* Ba7Sr6 [Cm]: r2SCAN meta-GGA total magnetic moment per atom 0.00 μB per atom
* Na3PaHf2Te6 [P-1]: r2SCAN+rVV10 total magnetic moment per atom 0.00 μB per atom
* AlCrF6Rb [Imma]: r2SCAN+U total magnetic moment per atom 0.44 μB per atom
* Br2Cl4Rb2Re [I4/mmm]: r2SCAN+rVV10 total magnetic moment per atom 0.00 μB per atom
* FePdPtAu [P4mm]: r2SCAN meta-GGA total magnetic moment per atom 0.99 μB per atom
* BiIrO6Sr2 [R-3]: r2SCAN meta-GGA total magnetic moment per atom 0.00 μB per atom
* Cr12Al17 [I-43m]: r2SCAN meta-GGA total magnetic moment per atom 0.00 μB per atom
* Mn3Zn7 [C2/m]: r2SCAN meta-GGA total magnetic moment per atom 1.06 μB per atom
* double perovskite Gd2O6TiZn: r2SCAN meta-GGA total magnetic moment per atom 0.00 μB per atom
* Cr2MoNi9 [P4/mmm]: r2SCAN meta-GGA total magnetic moment per atom 0.53 μB per atom
* RhSe4Ti2 [C2/m]: r2SCAN meta-GGA total magnetic moment per atom 0.00 μB per atom
* CoFe3O24P6Sb2 [R3]: r2SCAN+U total magnetic moment per atom 0.03 μB per atom
* FePt2W [Pmmm]: r2SCAN meta-GGA total magnetic moment per atom 0.00 μB per atom
* Mn4O(PO4)2 [P21/c]: r2SCAN+U total magnetic moment per atom 0.00 μB per atom
* Ba6Co2N6O [R-3]: r2SCAN meta-GGA total magnetic moment per atom 0.40 μB per atom
* Cl8FNp2 [P-1]: r2SCAN+rVV10 total magnetic moment per atom 0.45 μB per atom
* AuPd8 [I4/mmm]: r2SCAN meta-GGA total magnetic moment per atom 0.27 μB per atom
* Ir2Ni [Cm]: r2SCAN meta-GGA total magnetic moment per atom 0.51 μB per atom
* Ba6Sr8Ni [R-3]: r2SCAN meta-GGA total magnetic moment per atom 0.00 μB per atom
* Sr3GeN [Pm-3m]: r2SCAN+rVV10 total magnetic moment per atom 0.11 μB per atom
* CeMnO8P2 [P-3m1]: r2SCAN+U total magnetic moment per atom 0.42 μB per atom
* InTa2Ti4 [C2/m]: r2SCAN meta-GGA total magnetic moment per atom 0.69 μB per atom
* AlCrO6U [P-31c]: r2SCAN+U total magnetic moment per atom 0.33 μB per atom
* Co2SbSc5 [I4/mcm]: r2SCAN meta-GGA total magnetic moment per atom 0.02 μB per atom